At the r2SCAN+rVV10 level, polar orthorhombic (Pca21) Hf0.5Zr0.5O2 with Sc on 6.25% of the cation sites and compensating vacancies on 1.56% of the O sites ((001) film at -3% biaxial strain, one quasi-random Hf15Zr15Sc2O63 cell, uniform polarization reversal through the tetragonal structure) (remark: not checked against measurements) shows a ferroelectric switching barrier of 48.5 meV per formula unit, a reaction energy of polarization switching, E_final − E_initial, without dopant rearrangement of 7.2 meV per formula unit and a half of the polarisation reversal 2P_s along the c-axis of 58.9 μC cm⁻².
At the r²SCAN level, polar orthorhombic (Pca21) Hf0.5Zr0.5O2 with Nb on 6.25% of the cation sites and N on 3.12% of the anion sites (stress-free, one quasi-random Hf15Zr15Nb2O62N2 cell, lowest unconstrained path found for polarization reversal in 32 formula units) (remark: not checked against measurements) shows a ferroelectric switching barrier of 49.1 meV per formula unit.
At the LDA level, Ba-doped polar orthorhombic ZrO2 (Pca2₁) with Ba on 3.12% of cation sites and charge-compensating vacancies on 1.56% of O sites (σ = 0, Zr31BaO63 SQS (one configuration), lowest path found for P reversal of 32 f.u., no constraint on the path) (remark: not checked against measurements) shows a ferroelectric switching barrier of 43.3 meV per formula unit.
At the PBEsol level, cation-codoped polar orthorhombic ZrO2 containing Lu (3.12% of cation sites) and Ta (3.12% of cation sites) (stress-free, single Zr30LuTaO64 special quasirandom structure, collective polarization reversal through the nonpolar tetragonal intermediate) (remark: not checked against measurements) shows a ferroelectric switching barrier of 40.6 meV per formula unit, a reaction energy of polarization switching, E_final − E_initial, without dopant rearrangement of -1.1 meV per formula unit and a half of the polarisation reversal 2P_s along the c-axis of 54.3 μC cm⁻².
At the r2SCAN+rVV10 level, (Ca, Ti)-codoped w-GaN with Ca on 8.33% and Ti on 8.33% of cation sites (zero stress, single Ga40Ca4Ti4N48 SQS, homogeneous polarization switching via the nonpolar h-BN-like phase) (remark: not checked against measurements) shows a ferroelectric switching barrier of 350.2 meV per formula unit, a reaction energy of polarization switching, E_final − E_initial, without dopant rearrangement of 9.0 meV per formula unit and a half of the polarisation reversal 2P_s along the c-axis of 127.7 μC cm⁻².
At the LDA level, Pca2₁ ZrO2 with 6.25% Ce on the cation sites (biaxially strained (-3%) (001) film, single Zr30Ce2O64 SQS, coherent polarization reversal by exchange of the polar and nonpolar spacer layers) (remark: not checked against measurements) shows a ferroelectric switching barrier of 23.3 meV per formula unit, a reaction energy of polarization switching, E_final − E_initial, without dopant rearrangement of 0.0 meV per formula unit and a half of the polarisation reversal 2P_s along the c-axis of 60.5 μC cm⁻².
According to r2SCAN+rVV10, polar orthorhombic (Pca21) ZrO2 with Gd on 3.12% of the cation sites and Ta on 3.12% of the cation sites (stress-free, one quasi-random Zr30GdTaO64 cell, uniform polarization reversal through the tetragonal structure) (remark: not checked against measurements) has a ferroelectric switching barrier of 38.5 meV per formula unit, a reaction energy of polarization switching, E_final − E_initial, without dopant rearrangement of -2.4 meV per formula unit and a half of the polarisation reversal 2P_s along the c-axis of 53.3 μC cm⁻².
At the r²SCAN level, w-AlN:Sc with Sc at 25% of cation sites ((0001)-oriented film at -3% biaxial strain, single Al36Sc12N48 special quasirandom structure, lowest unconstrained polarization-switching path found for 48 formula units) (remark: not checked against measurements) shows a ferroelectric switching barrier of 81.6 meV per formula unit.
At the r²SCAN level, w-Ga0.75Sc0.25N:B with B at 4.17% of cation sites (zero stress, single Ga34Sc12B2N48 SQS, homogeneous polarization switching via the nonpolar h-BN-like phase) (remark: not checked against measurements) shows a ferroelectric switching barrier of 259.1 meV per formula unit and a reaction energy of polarization switching, E_final − E_initial, without dopant rearrangement of -0.2 meV per formula unit.
According to r²SCAN, wurtzite AlN with Mg on 12.5% of the cation sites and Zr on 12.5% of the cation sites (stress-free, one quasi-random Al36Mg6Zr6N48 cell, lowest unconstrained path found for polarization reversal in 48 formula units) (remark: not checked against measurements) has a ferroelectric switching barrier of 62.7 meV per formula unit.
According to HSE06 on r2SCAN+rVV10 geometries, wurtzite GaN with Zn on 33.3% of the cation sites and Ta on 16.7% of the cation sites (stress-free, one quasi-random Ga24Zn16Ta8N48 cell, uniform polarization reversal through the layered hexagonal structure) (remark: not checked against measurements) has a ferroelectric switching barrier of 212.5 meV per formula unit.
At the LDA level, polar orthorhombic (Pca21) HfO2 with Gd on 6.25% of the cation sites and Nb on 6.25% of the cation sites (stress-free, one quasi-random Hf28Gd2Nb2O64 cell, uniform polarization reversal through the tetragonal structure) (remark: not checked against measurements; probably an upper bound) shows a ferroelectric switching barrier of 58.7 meV per formula unit.
At the LDA level, O-deficient orthorhombic Pca2_1 Hf0.25Zr0.75O2 with uncompensated vacancies on 1.56% of the O sites (σ = 0, Zr24Hf8O63 SQS (one configuration), lowest path found for P reversal of 32 f.u., no constraint on the path) (remark: not checked against measurements; a path that begins at a vacancy wasn't tried) shows a ferroelectric switching barrier of 44.1 meV per formula unit.
At the r2SCAN+rVV10 level, scandium-doped wurtzite GaN (33.3% of cation sites) with dopants only in alternate basal planes (Ga32Sc16N48 cell at zero stress, uniform ferroelectric switching through the h-BN-like structure) (remark: not checked against measurements) shows a ferroelectric switching barrier of 214.9 meV per formula unit and a reaction energy of polarization switching, E_final − E_initial, without dopant rearrangement of 0.2 meV per formula unit.
According to HSE06 on r2SCAN+rVV10 geometries, Pca2₁ HfO2 with 3.12% V on cation sites and 1.56% N on anion sites (zero stress, single Hf31VO63N SQS cell, homogeneous polarization switching with polar and spacer layers interchanged) (remark: not checked against measurements; may be too low, as this method's own top may lie elsewhere) has a ferroelectric switching barrier of 38.4 meV per formula unit.
According to PBEsol, polar orthorhombic (Pca21) Hf0.5Zr0.5O2 with La on 6.25% of the cation sites and compensating vacancies on 1.56% of the O sites ((001) film at -3% biaxial strain, one quasi-random Hf15Zr15La2O63 cell, uniform polarization reversal with the polar and spacer layers swapping roles) (remark: not checked against measurements) has a ferroelectric switching barrier of 60.7 meV per formula unit, a reaction energy of polarization switching, E_final − E_initial, without dopant rearrangement of 44.8 meV per formula unit and a half of the polarisation reversal 2P_s along the c-axis of 58.8 μC cm⁻².
At the HSE06 on r2SCAN+rVV10 geometries level, polar orthorhombic (Pca21) ZrO2 with Mg on 3.12% of the cation sites and compensating vacancies on 1.56% of the O sites ((111) film at 0% biaxial strain, one quasi-random Zr31MgO63 cell, lowest unconstrained path found for polarization reversal in 32 formula units) (remark: not checked against measurements; its saddle is one of uniform reversal) shows a ferroelectric switching barrier of 29.3 meV per formula unit.
At the r2SCAN+rVV10 level, polar orthorhombic (Pca21) HfO2 with Mg on 3.12% of the cation sites and compensating vacancies on 1.56% of the O sites ((111) film at +1% biaxial strain, one quasi-random Hf31MgO63 cell, uniform polarization reversal with the polar and spacer layers swapping roles) (remark: not checked against measurements; another path to the same state is lower) shows a ferroelectric switching barrier of 79.5 meV per formula unit.
According to LDA, w-ZnO:Mg with Mg at 50% of cation sites (+3% biaxially strained (0001) film, disorder represented by a single Zn24Mg24O48 SQS, concerted polarization flip through the flat-layered hexagonal structure) (remark: not checked against measurements) has a ferroelectric switching barrier of 28.5 meV per formula unit and a reaction energy of polarization switching, E_final − E_initial, without dopant rearrangement of 0.1 meV per formula unit.
According to PBEsol, Pca2₁ ZrO2 with 3.12% Ga on cation sites and 1.56% F on anion sites (zero stress, single Zr31GaO63F SQS cell, homogeneous polarization switching with polar and spacer layers interchanged) (remark: not checked against measurements; the band's highest image may be no saddle; another path to the same state is lower) has a ferroelectric switching barrier of 100.7 meV per formula unit.
According to HSE06 on r2SCAN+rVV10 geometries, vacancy-compensated Be-doped wurtzite GaN (Be on 18.8% of cation sites, vacancies on 6.25% of N sites) (zero stress, single Ga39Be9N45 SQS, homogeneous polarization switching via the nonpolar h-BN-like phase) (remark: not checked against measurements) has a ferroelectric switching barrier of 414.0 meV per formula unit.
At the HSE06 on r2SCAN+rVV10 geometries level, polar orthorhombic (Pca21) HfO2 with Bi on 12.5% of the cation sites and compensating vacancies on 3.12% of the O sites (stress-free, one quasi-random Hf28Bi4O62 cell, uniform polarization reversal through the tetragonal structure) (remark: not checked against measurements) shows a ferroelectric switching barrier of 68.3 meV per formula unit.
At the PBEsol level, wurtzite GaN with Er on 8.33% of the cation sites (stress-free, one quasi-random Ga44Er4N48 cell, uniform polarization reversal through the layered hexagonal structure) (remark: not checked against measurements) shows a ferroelectric switching barrier of 393.6 meV per formula unit, a reaction energy of polarization switching, E_final − E_initial, without dopant rearrangement of 0.2 meV per formula unit and a half of the polarisation reversal 2P_s along the c-axis of 127.6 μC cm⁻².
According to LDA, vacancy-compensated Mg-doped wurtzite Al0.75Sc0.25N (Mg on 6.25% of cation sites, vacancies on 2.08% of N sites) (σ = 0, Al33Sc12Mg3N47 SQS (one configuration), lowest path found for P reversal of 48 f.u., no constraint on the path) (remark: not checked against measurements) has a ferroelectric switching barrier of 59.2 meV per formula unit.